First-principles data

monoclinic BiS3Sb (No. 11), nanosheet, layer number N = 1 / PBE+D3(BJ) / cleavage energy 0.3 J/m^2
monoclinic Mo2STe3 (No. 8), nanosheet, layer number N = 1 / DFT-LDA / computed energy band gap 1.0 eV
triclinic AsP2Sb (No. 1), nanosheet, N = 2 layers / PBE+D3(BJ) / cleavage energy 0.7 J/m^2
rhombohedral O6SiSnZn2 (No. 146), Ag_{Zn} (3-fold site), 1 in every 8 substituted / GGA-PBE / total magnetic moment per cell 1 μB / largest single-site spin moment (m_max) 0.364 μB
(001) monoclinic NaO2Sb surface (No. 15), film thickness 10.9 Å / DFT-LDA / computed minimum direct energy gap 1.728 eV
rhombohedral N8Si3Zr3 (No. 146), O_{N} (next to 3 Zr), 1 in every 16 substituted / TPSS (remark: doubtful: the moment doesn't fit the electron count, so bands are partly filled on this k-mesh) / total magnetic moment per cell 0.852 μB / largest single-site spin moment (m_max) 0.041 μB
Ga3Al2As5 (Cm), Hg substituting for Ga (site 2 of 2), 1 in 9 / MACE-MPA-0 (machine-learned potential) / substitution energy E_sub 1.4 eV
hexagonal Cu2MoRu3 (No. 187), Au_{Ru} (next to 3 Cu, 3 Mo and 6 Ru), x_Au = 16.7% / r²SCAN / average DOS within approximately ±0.4 eV of the Fermi level 0.929 states/eV per atom
diamond-cubic Ge (Fd-3m), (111) surface, 10.0 Å film, hydrogen-capped / HSE / electron affinity χ 3.9 eV
monoclinic Bi2SSb2Te5 (No. 12) / rVV10 (remark: doubtful: it includes the strain energy of another functional's geometry) / E_f -0.2 eV atom⁻¹
monoclinic Br3Cl3La2 (No. 6) / GGA-PBEsol / bulk modulus B_0 34 GPa
orthorhombic Cs2FN (No. 44) / GGA-PBEsol (remark: without LO-TO splitting) / top zone-centre optical mode 244 1/cm
monoclinic GeHf2N4 (No. 6) / GGA-PBEsol (remark: doubtful) / average electron effective mass 0.41 m₀
triclinic B2Mg2O5, N_{O} (site 1 of 5), x_N = 10% / PBE0@PBE (remark: doubtful) / computed largest eigenvalue gap in the neighborhood of the Fermi level 3.298 eV
monoclinic Al2GaInN4 (No. 6) / GGA-PBE / volume 12 A^3/atom
monoclinic AlInN5Sc3 (No. 8), neutral V_{Sc} (site 3 of 3), relative to the pure elements, supercell of 30 atoms / GGA-PBE / defect formation energy 8.7 eV
cubic InLuNiZn (No. 216) / GGA-PBE / average DOS within approximately ±0.2 eV of the Fermi level 0.461 states/eV per atom / average electron speed at the Fermi level 5.090 10⁵ m/s
VOCl (Pmmn) / DFT-LDA (remark: doubtful: it includes the strain energy of another functional's geometry) / E_f -2.0 eV atom⁻¹; vs experiment: formation enthalpy = -607 kJ/mol (298.15 K)
(100) monoclinic O3SnZn surface (No. 12), film thickness 19.0 Å / GGA-PBEsol / electron affinity χ 5.7 eV
hexagonal Cl2ITl3 (No. 187) / GGA-PBE / volume 38 A^3/atom
epsilon-HfH2 (I4/mmm), neutral Hf interstitial, 24-atom cell, H-rich / PET-OMat-S (machine-learned potential) / defect formation energy 10.0 eV
rhombohedral GeSbScTe4 (No. 160), Hg_{Sb}, 1 in every 4 substituted / r²SCAN / average DOS within approximately ±0.4 eV of the Fermi level 0.131 states/eV per atom
orthorhombic InN4Sc2Y (No. 25) / DFT-LDA / density ρ 6.021 g/cm^3 / average nearest-neighbour interatomic distance 2.241 Å / length of lattice vector a 3.245 Å / b 4.589 Å / unit cell dimension c 6.475 Å / average nearest-neighbor distance around Y (CN = 6) 2.338 Å
VMoO2 (P-3m1), (10-10) surface, 9.5 Å film / GGA-PBEsol (remark: doubtful: the cells may differ in a second way, such as a distortion that only some of them made, so their differences needn't come from the stated change) / vacuum work function 4.0 eV